First-principles data

low-density amorphous structure of InGaZnO4 at 4.75 grams per cubic centimetre, In atom (neighbours O at 2.09, 2.09, 2.14, 2.19 and 2.27 Å; nearest metal Zn at 2.90 Å; 4.08 Å from the defect) at an O vacancy holding one H (charge 0; as H on metal; the missing O was bonded to 2 In and 1 Ga; nearest metals Ga at 1.7 Å, In at 1.9 Å, Ga at 3.3 Å, In at 3.4 Å and Zn at 3.7 Å); r²SCAN (remark: a learned potential made the glass; this form is never the stable one in HSE06); s-projected atomic spin population (PAW sphere): 0.008 electrons; p-orbital spin population in the atom's PAW sphere: 0.006 electrons; d-projected spin population within the atomic PAW sphere: 0.002 electrons
amorphous multicomponent oxide with In, Ga and Zn cations in a mole ratio of 2:3:1, Zn atom (neighbours O at 1.85, 1.96 and 2.06 Å; nearest metal Zn at 2.57 Å; 1.89 Å from the defect) with the most spin in its sphere at an O vacancy (charge +1; the missing O was bonded to 1 In, 1 Ga and 2 Zn; nearest metals Zn at 1.9 Å, Zn at 1.9 Å, Ga at 2.0 Å, In at 2.4 Å and In at 3.3 Å); LAK on r2SCAN geometries (remark: a learned potential made the glass; the structure isn't a minimum in HSE06; this form is never the stable one in HSE06); s-projected atomic spin population (PAW sphere): 0.062 electrons; p-orbital spin population in the atom's PAW sphere: 0.068 electrons; d-projected spin population within the atomic PAW sphere: 0.004 electrons
amorphous multicomponent oxide with In, Ga and Zn cations in a mole ratio of 1:2:1, Zn atom (neighbours O at 1.87, 1.93 and 1.93 Å; nearest metal Ga at 3.13 Å; 2.02 Å from the defect) at an O vacancy holding two H (charge +1; as H2; the missing O was bonded to 1 In, 1 Ga and 1 Zn; nearest metals Ga at 2.0 Å, Zn at 2.0 Å, In at 2.9 Å, Ga at 3.1 Å and Ga at 3.2 Å); HSE06 on r2SCAN geometries (remark: a learned potential made the glass; this form is never the stable one in HSE06); s-projected atomic spin population (PAW sphere): 0.019 electrons; p-orbital spin population in the atom's PAW sphere: 0.027 electrons; d-projected spin population within the atomic PAW sphere: 0.010 electrons
amorphous In-Ga-Zn oxide (In:Ga:Zn = 3:1:2), H atom (neighbours Zn at 1.73 Å (which has 4 O); nearest O at 2.24 and 2.44 Å) with the most spin in its sphere at interstitial H (charge 0; as H on metal; nearest metals Zn at 1.7 Å, In at 2.6 Å, In at 2.7 Å, Zn at 3.0 Å and Ga at 3.0 Å); r²SCAN (remark: a learned potential made the glass; the structure isn't a minimum in HSE06; this form is never the stable one in HSE06); s-projected atomic spin population (PAW sphere): 0.260 electrons
amorphous Ga-Zn-O with Ga:Zn = 1:2, Ga atom (neighbours O at 1.82, 1.86 and 1.99 Å; nearest metal Zn at 3.02 Å; 1.7 Å from the defect) with the most spin in its sphere at an O vacancy (charge +1; the missing O was bonded to 1 Ga and 2 Zn; nearest metals Ga at 1.7 Å, Zn at 2.0 Å, Zn at 2.3 Å, Ga at 3.2 Å and Ga at 3.5 Å); LAK on r2SCAN geometries (remark: a learned potential made the glass; this form is never the stable one in HSE06); s-projected atomic spin population (PAW sphere): 0.094 electrons; p-orbital spin population in the atom's PAW sphere: 0.090 electrons; d-projected spin population within the atomic PAW sphere: 0.004 electrons
amorphous In-Ga-Zn oxide (In:Ga:Zn = 4:2:3), In atom (neighbours O at 2.10, 2.11, 2.16, 2.16 and 2.20 Å; nearest metal In at 3.02 Å; 2.45 Å from the defect) at an O vacancy (charge +1; the missing O was bonded to 3 In and 1 Zn; nearest metals Zn at 2.0 Å, In at 2.1 Å, In at 2.5 Å, In at 3.0 Å and Zn at 3.6 Å); r²SCAN (remark: a learned potential made the glass; it may ionize in a larger cell; this form is never the stable one in HSE06); s-projected atomic spin population (PAW sphere): 0.006 electrons; p-orbital spin population in the atom's PAW sphere: 0.003 electrons; d-projected spin population within the atomic PAW sphere: 0.002 electrons
amorphous In-Ga-Zn oxide (In:Ga:Zn = 1:3:2), O atom (neighbours Ga at 1.85 Å (which has 4 O), Ga at 1.88 Å (5 O), In at 2.18 Å (5 O); 2.32 Å from the defect) at interstitial H (charge 0; as H on metal; nearest metals In at 2.2 Å, Ga at 2.7 Å, Ga at 2.9 Å, Zn at 3.0 Å and Zn at 3.0 Å); LAK on r2SCAN geometries (remark: a learned potential made the glass; this form is never the stable one in HSE06); s-projected atomic spin population (PAW sphere): 0.004 electrons; p-orbital spin population in the atom's PAW sphere: 0.078 electrons
amorphous Ga-Zn-O with Ga:Zn = 5:1, Ga atom (neighbours O at 1.82, 1.85, 1.87 and 1.87 Å; nearest metal Ga at 3.02 Å; 4.5 Å from the defect) at an O vacancy holding one H (charge 0; as H on metal; the missing O was bonded to 2 Ga and 1 Zn; nearest metals Ga at 1.8 Å, Zn at 2.0 Å, Ga at 2.2 Å, Ga at 2.6 Å and Ga at 2.8 Å); HSE06 on r2SCAN geometries (remark: a learned potential made the glass; this form is never the stable one in HSE06); s-projected atomic spin population (PAW sphere): 0.004 electrons; p-orbital spin population in the atom's PAW sphere: 0.003 electrons; d-projected spin population within the atomic PAW sphere: 0.001 electrons
a-Ga2O3, O atom (neighbours Ga at 1.86 Å (which has 4 O), Ga at 2.01 Å (4 O), Ga at 2.05 Å (5 O), Ga at 2.29 Å (4 O); 2.35 Å from the defect) at an O vacancy holding one H (charge 0; as H on metal; the missing O was bonded to 3 Ga; nearest metals Ga at 1.7 Å, Ga at 1.9 Å, Ga at 2.1 Å, Ga at 2.8 Å and Ga at 3.1 Å); r²SCAN (remark: a learned potential made the glass; this form is never the stable one in HSE06); s-projected atomic spin population (PAW sphere): 0.022 electrons; p-orbital spin population in the atom's PAW sphere: 0.077 electrons
amorphous In-Ga-Zn oxide (In:Ga:Zn = 1:4:1), Ga atom (neighbours O at 1.86, 1.88 and 1.89 Å; nearest metal Zn at 2.90 Å; 4.66 Å from the defect) with the most spin in its sphere at an O vacancy holding one H (charge 0; as H on metal; the missing O was bonded to 1 In and 3 Ga; nearest metals Ga at 1.8 Å, Ga at 2.0 Å, Ga at 2.4 Å, In at 2.5 Å and Ga at 3.3 Å); HSE06 on r2SCAN geometries (remark: a learned potential made the glass; this form is never the stable one in HSE06); s-projected atomic spin population (PAW sphere): 0.127 electrons; p-orbital spin population in the atom's PAW sphere: 0.118 electrons; d-projected spin population within the atomic PAW sphere: 0.008 electrons
amorphous multicomponent oxide with In, Ga and Zn cations in a mole ratio of 1:1:2, O atom (neighbours Ga at 1.85 Å (which has 3 O), Zn at 2.02 Å (4 O), In at 2.14 Å (5 O); 2.65 Å from the defect) at an O vacancy (charge +1; the missing O was bonded to 2 Ga and 1 Zn; nearest metals Ga at 1.7 Å, Ga at 2.2 Å, Ga at 3.1 Å, Zn at 3.3 Å and Zn at 3.4 Å); LAK on r2SCAN geometries (remark: a learned potential made the glass; this form is never the stable one in HSE06); s-projected atomic spin population (PAW sphere): 0.005 electrons; p-orbital spin population in the atom's PAW sphere: 0.038 electrons
amorphous In-Ga-Zn oxide (In:Ga:Zn = 3:2:1), In atom (neighbours O at 2.05, 2.13, 2.13, 2.19 and 2.22 Å; nearest metal In at 3.06 Å; 4.76 Å from the defect) at an O vacancy (charge +1; the missing O was bonded to 1 In and 2 Ga; nearest metals In at 2.1 Å, Ga at 2.2 Å, Ga at 2.4 Å, Ga at 3.2 Å and In at 3.8 Å); LAK on r2SCAN geometries (remark: a learned potential made the glass; this form is never the stable one in HSE06); s-projected atomic spin population (PAW sphere): 0.002 electrons; p-orbital spin population in the atom's PAW sphere: 0.001 electrons; d-projected spin population within the atomic PAW sphere: 0.000 electrons
amorphous multicomponent oxide with In, Ga and Zn cations in a mole ratio of 1:1:4, Zn atom (neighbours O at 1.86, 1.96 and 2.13 Å; H at 1.67 Å; nearest metal Ga at 2.68 Å; 1.67 Å from the defect) at interstitial H (charge 0; as H on metal; nearest metals Zn at 1.7 Å, Zn at 1.7 Å, Zn at 3.3 Å, Ga at 3.4 Å and In at 3.5 Å); HSE06 on r2SCAN geometries (remark: a learned potential made the glass; the structure isn't a minimum in HSE06; this form is never the stable one in HSE06); s-projected atomic spin population (PAW sphere): -0.002 electrons; p-orbital spin population in the atom's PAW sphere: 0.031 electrons; d-projected spin population within the atomic PAW sphere: 0.043 electrons
amorphous In-Ga-Zn oxide (In:Ga:Zn = 2:1:1), In atom (neighbours O at 2.06, 2.13, 2.19, 2.26 and 2.34 Å; nearest metal In at 3.04 Å; 2.49 Å from the defect) at an O vacancy (charge +1; the missing O was bonded to 4 In; nearest metals In at 1.9 Å, In at 2.3 Å, In at 2.5 Å, In at 2.7 Å and In at 3.6 Å); r²SCAN (remark: a learned potential made the glass; this form is never the stable one in HSE06); s-projected atomic spin population (PAW sphere): 0.006 electrons; p-orbital spin population in the atom's PAW sphere: 0.005 electrons; d-projected spin population within the atomic PAW sphere: 0.003 electrons
amorphous In-Ga-O with In:Ga = 3:1, In atom (neighbours O at 2.12, 2.16, 2.19, 2.24, 2.25 and 2.27 Å; nearest metal Ga at 3.29 Å; 4.89 Å from the defect) at an O vacancy (charge +1; the missing O was bonded to 2 In and 2 Ga; nearest metals Ga at 1.8 Å, Ga at 2.2 Å, In at 2.5 Å, In at 2.6 Å and In at 3.6 Å); r²SCAN (remark: a learned potential made the glass; it may ionize in a larger cell; this form is never the stable one in HSE06); s-projected atomic spin population (PAW sphere): 0.004 electrons; p-orbital spin population in the atom's PAW sphere: 0.002 electrons; d-projected spin population within the atomic PAW sphere: 0.001 electrons